{"compound": "bare TiN(100)", "system": "reaction MoO2Cl2 → MoO2Cl2* (between the inhibitors) at a full inhibitor layer of butylsilane (bound by SiH3(nBu) → SiC4H11* + ½ H2; 5.6 per nm²), 1.78 nm² cell", "method": "rev-vdW-DF2//r²SCAN+rVV10", "remark": "not checked against measurements; the reference layer relaxed to a lower form", "reaction energy (from the separated reactants to the adsorbed products) [eV]": -3.30}
{"compound": "OH-terminated amorphous HfO2 (6.7 OH nm⁻²)", "system": "reaction O-H* + HfCpCl3 → O-Hf(C5H5)Cl2* + HCl (HfCpCl3 = trichloro(cyclopentadienyl)hafnium) at a full inhibitor layer of butanethiol (bound by BuSH + OH* → C4H9S* + H2O; 3.3 per nm²), less one molecule per cell,, lateral cell area: 1.19 nm²", "method": "ωB97M-V//r²SCAN+rVV10", "remark": "not checked against measurements; one patch of a glass that a learned potential made", "transition-state energy (relative to the separated reactants) [eV]": -0.62, "activation barrier (from the adsorbed state) [eV]": 1.04, "shift of the transition-state energy by the inhibitor (inhibited less uninhibited surface, each at its best site) [eV]": 0.55, "reaction energy (from the separated reactants to the adsorbed products) [eV]": -0.90, "reaction energy (from the separated reactants to the separated products) [eV]": -0.64}
{"compound": "(101)-oriented α-cristobalite SiO2 with surface Si–H species at an areal density of 4.9 nm⁻²", "system": "reaction Si-H* + Hf(NEtMe)4 → Si-NEtMe* + HfH(NEtMe)3 (Hf(NEtMe)4 = tetrakis(ethylmethylamido)hafnium), lateral cell area: 1.63 nm²", "method": "optB88-vdW//r²SCAN+rVV10", "remark": "r2SCAN+rVV10 missed its lab check on barriers; an unconfirmed saddle", "activation barrier (from the adsorbed state) [eV]": 0.66, "transition-state energy (relative to the separated reactants) [eV]": -0.30}
{"compound": "W(110), with half a layer of O in threefold hollows (2×1)", "system": "HfCl4 adsorbed on a full inhibitor layer of (dimethylamino)trimethylsilane (bound by SiMe3(NMe2) → SiC3H9* + C2H6N*; 1.2 per nm²), less one molecule per cell,, 1.70 nm² cell", "method": "r²SCAN+rVV10", "remark": "not checked against measurements", "molecular adsorption energy (negative if bound) [eV]": -2.26}
{"compound": "pristine Ru(10-10)", "system": "tetrakis(dimethylamido)hafnium adsorbed on a full inhibitor layer of (dimethylamino)trimethylsilane (bound by SiMe3(NMe2) → SiC5H14N* + ½ H2; 2.2 per nm²), less one molecule per cell,, lateral cell area: 0.92 nm²", "method": "transition-state theory on optB88-vdW//r²SCAN+rVV10", "remark": "not checked against measurements; crowded by its periodic images; its electronic state is in doubt; r2SCAN+rVV10's magnetism here may be an artefact; with estimated vibrations", "Arrhenius activation energy of molecular desorption (250 °C) [eV]": 1.33, "log10 of the rate constant of molecular desorption in s⁻¹ (150 °C)": 3.2, "log10 of the rate constant of molecular desorption in s⁻¹ (250 °C)": 6.2, "log10 of the rate constant of molecular desorption in s⁻¹ (350 °C)": 8.3}
{"compound": "pristine Cu(111)", "system": "reaction C2H5S* → C2H5* + S* at a full inhibitor layer of diethyl disulfide (bound by Et2S2 → 2 C2H5S*; 2.7 per nm²), lateral cell area: 1.48 nm²", "method": "RPBE//r²SCAN+rVV10", "remark": "r2SCAN+rVV10 missed its lab check on layers' densities and losses; the products may lie far above their lowest places", "reaction energy (to the adsorbed products) [eV]": 0.69}